Computed values

monoclinic HfO2 [P21/c, #14], H at an interstitial site paired with a C-for-O substitution, charge +3, on the O site with 3 Hf at 2.04 to 2.14 Å, atom: Hf with 6 O at 2.04 to 2.17 Å and 1 C at 2.35 Å, 2.2 Å from the defect by DFT-r2SCAN -> Bader charge of Hf (ground state) 2.57 e, change in the Bader charge of Hf (from the perfect crystal) -0.08 e
a-In–Ga–Zn–O with cation ratio In:Ga:Zn = 3:1:1, Zn atom (neighbours O at 1.94, 2.00 and 2.00 Å; H at 1.93 Å; nearest metal In at 3.09 Å; 1.93 Å from the defect) at an O vacancy holding one H (charge +1; as H on metal; the missing O was bonded to 2 In and 2 Zn; nearest metals Zn at 2.0 Å, In at 2.1 Å, In at 2.4 Å, Zn at 2.6 Å and Zn at 3.1 Å) by DFT-r2SCAN (remark: such values missed their lab check; a learned potential made the glass) -> quadrupole coupling C_Q of ⁶⁷Zn 31.2 MHz, field-gradient asymmetry η 0.79
OH-terminated SiO2(101) (α-cristobalite, single silanols, 4.9 OH nm⁻²), etch step (*O)3SnF + HF(g) → (*O)2SnF2···*OH (HF adding across the Sn-O back bond; Sn in place of the reacting Si atom), 1.63 nm² cell by r2SCAN+rVV10 -> change in the cell's outward dipole (with the products adsorbed, from the surface before the step) -0.17 e Å
cerium-doped HfO2 in the polar Pca2_1 phase, Ce on 6.25% of cation sites, (111) film at -1% biaxial strain, one quasi-random Hf30Ce2O64 cell, uniform polarization reversal through the tetragonal structure by DFT-r2SCAN (remark: not checked against measurements) -> switching barrier 73.1 meV per formula unit, energy of the reversed state relative to the start, with the dopants left in place 6.1 meV per formula unit, spontaneous polarization (half the charge switched along c) 51.7 μC/cm²
the gas-phase ion-pair formation e⁻ + PHMe → PH⁻ + CH3⁺ + e⁻ by CCSD(T)//ωB97X-D3(BJ) (remark: not checked against measurements) -> thermochemical threshold energy at 0 K 11.63 eV
reaction Ru(dmbd)(CO)3(g) + 10 N2O(g) → Ru(s) + 4 CO2(g) + 5 CO(g) + 5 H2(g) + 10 N2(g), dmbd: 2,3-dimethylbutadiene by r2SCAN+rVV10//rev-vdW-DF2 (remark: this method missed its lab check, putting depositions too far uphill) -> electronic reaction energy -16.97 eV, reaction free energy with each gas at 1 bar (200 °C) -27.31 eV, reaction free energy with each gas at 1 bar (300 °C) -29.12 eV, reaction free energy with each gas at 1 bar (400 °C) -30.96 eV
monoclinic Ga2O3, missing O atom paired with a Mg-for-Ga substitution, charge 0, spin 1/2, on the O site with 3 Ga at a mean 1.91 Å and the Ga site with 6 O at a mean 2.00 Å, about C1 symmetry, nucleus: O with 4 Ga at 1.87 to 2.07 Å, 1.87 Å from the atom with the most spin by DFT-HSE06 (remark: this charge is never the stable one) -> principal ¹⁷O hyperfine value (smallest in size) -28.4 MHz, principal ¹⁷O hyperfine value (middle in size) -28.7 MHz, principal ¹⁷O hyperfine value (largest in size) -49.0 MHz, core-polarization part of the isotropic ¹⁷O hyperfine coupling 4.97 MHz
the gas-phase dissociation P(CF3)3 → P(CF3)2 + CF3 by ωB97M-V//ωB97X-D3(BJ) (remark: not checked against measurements) -> bond dissociation energy at 0 K 3.05 eV
a-InGaZnO4 cooled at a rate of 270 × 10¹² K/s, Zn atom (neighbours O at 1.89, 2.06, 2.17 and 2.19 Å; nearest metal Zn at 2.96 Å; 4.45 Å from the defect) at an O vacancy (charge +1; the missing O was bonded to 3 In and 1 Ga; nearest metals In at 1.5 Å, In at 2.1 Å, In at 2.4 Å, Ga at 2.8 Å and In at 3.6 Å) by DFT-r2SCAN (remark: a learned potential made the glass; this form is never the stable one in HSE06) -> net s spin on the atom (in its PAW sphere) 0.004 electrons, net p spin on the atom (in its PAW sphere) 0.002 electrons, net d spin on the atom (in its PAW sphere) 0.001 electrons
one added water molecule (whole or as two hydroxyls) in amorphous In-Zn oxide (In:Zn = 5:1), at a site beside a void where it rests at charge 0 as two hydroxyls, with O bonded to Zn at 2.01 Å, Zn at 2.06 Å, In at 2.16 Å, and O bonded to In at 2.25 Å, In at 2.27 Å, In at 2.28 Å, Fermi level at the conduction band minimum, against water vapour by HSE06 (relaxed in HSE06) (remark: a learned potential made the glass; not checked against measurements, and a related check on crystals missed; without dispersion; one site in one model; includes a lasting rearrangement of the glass) -> formation energy (charge 0) -1.30 eV
Si0.5Ge0.5(100)-(2×1):H with one H per dimer atom, F atom (bonded to Si of the surface; one of 2 alike) of reacted F2 (split into 2 × F (on Si)), coverage 0.82 per nm² by r2SCAN+rVV10 (remark: one random arrangement of the alloy; other products may be lower) -> bond length F-Si (to the surface) 1.60 Å, height above the adsorbate-free surface's top heavy atom 1.3 Å
gas-phase reaction Ti(NiPr2)(OMe)3 → Ti(NHiPr)(OMe)3 + propene by ωB97M-V//PBE0-D3(BJ) (remark: not checked against measurements) -> activation enthalpy at 298 K (one step) 281.7 kJ/mol, Gibbs energy of activation at 298 K and 1 bar (one step) 285 kJ/mol, Gibbs energy of activation at 500 K and 1 bar (one step) 287 kJ/mol, Gibbs energy of activation at 700 K and 1 bar (one step) 288 kJ/mol